Simulation summary

DFT-r2SCAN gives Co$_3$Pt (space group No. 12) a plasma frequency of 6.38 eV, a root-mean-square Fermi velocity of 5.10 ×10⁵ m/s, a bulk resistivity × electron mean free path of 7.57 ×10⁻¹⁶ Ω m², a minimum plasma frequency of 6.00 eV, a Drude plasma energy (maximum over directions) of 6.88 eV and an electrical resistivity times electron mean free path (ρ·λ) for transport along the best axis of 5.74 ×10⁻¹⁶ Ω m².

DFT-r2SCAN gives Hf$_2$RhGe (space group No. 11) a 4p-projected electron count per Ge site in the occupied bands of 3.2 and an E$_F$-referenced center of mass of the occupied Ge 4p partial DOS of -3.39 eV.

In experiments on As2S3 (amorphous), the optical gap is 2.27 eV. In experiments on As2S3 (phase not stated), the smallest direct gap is 2.9 eV (single crystal, 10 K, strong direct-transition edge, optical absorption). GW (G₀W₀@r²SCAN) predicts that As$_2$S$_3$ (arsenious sulfide) (space group No. 12) has a calculated smallest direct gap of 1.57 eV, a quasiparticle weight at the valence band maximum of 0.75, a Z(CBM) of 0.77, a calculated band-gap energy (incl. SOC) of 1.42 eV and a calculated lowest direct energy gap with spin–orbit effects of 1.56 eV.

DFT-r2SCAN predicts that AgZn$_6$In (space group No. 25) (remark: metallic, and in good metals electrons carry most of the heat) has a K/G of 5.53, a longitudinal acoustic velocity of 3.17 km s⁻¹, a shear-wave speed c$_s$ of 1.21 km s⁻¹, a mean sound velocity v$_m$ of 1.37 km s⁻¹, a Debye temp. of 162 K and a minimum lattice thermal conductivity of 0.49 W m-1 K-1.

r²SCAN+U+rVV10 predicts that RbVI$_3$ (space group No. 185) has a hole effective mass in the ab plane of 18 m₀ and a hole effective mass along c of 2.3 m₀.

r²SCAN+rVV10 predicts that EuOBr (europium(III) oxybromide) (space group No. 129) has an ε$_2$^inter(0.5 eV) of 5.3, an ε$_2$^inter(0.75 eV) of 3.7, an ε$_2$^inter(1 eV) of 2.2, an ε$_2$^inter(1.25 eV) of 1.3, an ε$_2$^inter(1.5 eV) of 1.1 and an ε$_2$^inter(2 eV) of 0.81.

DFT-r2SCAN predicts that Hf$_2$NiAs$_2$ (space group No. 194) has a magnitude of the Ni quadrupole coupling constant of 7.78 MHz and a highest pure quadrupole resonance frequency of nickel of 3.89 MHz.

DFT-r2SCAN gives Sc$_{14}$HfTi (space group No. 38) an average Bader volume of Sc of 20.3 Å^3, an average Bader volume of Hf of 48.9 Å^3 and an average Bader volume of Ti of 34.6 Å^3.

r²SCAN+rVV10 gives NaYMgCl$_6$ (space group No. 163) an electric field gradient (EFG) V$_{zz}$ at sodium nuclei of 0.00 ×10²¹ V/m², an electric field gradient (EFG) V$_{zz}$ at yttrium nuclei of 2.12 ×10²¹ V/m², an asymmetry parameter of the electric field gradient at Y of 0.00, an electric field gradient (EFG) V$_{zz}$ at magnesium nuclei of -0.018 ×10²¹ V/m², an asymmetry parameter of the electric field gradient at Mg of 0.00 and a magnitude of the Mg quadrupole coupling constant of 0.085 MHz.

DFT-r2SCAN gives HfPtGa2 (space group Cmcm) a single-crystal elastic constant C11 of 249 GPa, a single-crystal elastic constant C12 of 117 GPa, a single-crystal elastic constant C13 of 144 GPa, a single-crystal elastic constant C22 of 289 GPa, a single-crystal elastic constant C23 of 104 GPa and a single-crystal elastic constant C33 of 199 GPa.

DFT-r2SCAN gives Ra2YAg5S6 (space group C2/m) a calculated band-gap energy of 1.72 eV.

DFT-r2SCAN gives Na$_2$S$_4$O$_6$·2H$_2$O (space group No. 5) an average Bader volume of Na of 8.5 Å^3, an average Bader volume of H of 2.3 Å^3, an average Bader volume of S of 16.2 Å^3 and an average Bader volume of O of 18.3 Å^3.

DFT-r2SCAN predicts that Mg6Ni2Rh (space group Immm) has an ε$_2$^inter(3 eV) of 14 and an ε$_2$^inter(5 eV) of 3.6.

DFT-r2SCAN gives MnPt$_7$Ge$_2$ (space group No. 139) a d$_{NN}$(Pt–Ge) of 2.50 Å, a d$_{NN}$(Mn–Pt) of 2.79 Å and a shortest Pt–Pt bond length of 2.79 Å.

DFT-r2SCAN gives PdSi (palladium monosilicide) (space group No. 129) a plasma frequency of 5.45 eV, a root-mean-square Fermi velocity of 8.38 ×10⁵ m/s, a bulk resistivity × electron mean free path of 15.0 ×10⁻¹⁶ Ω m², a minimum plasma frequency of 5.17 eV, a Drude plasma energy (maximum over directions) of 5.96 eV and an electrical resistivity times electron mean free path (ρ·λ) for transport along the best axis of 11.8 ×10⁻¹⁶ Ω m².

DFT-r2SCAN predicts that ZrRh (space group No. 221) has a DOS(E$_F$) of 0.93 per eV per atom.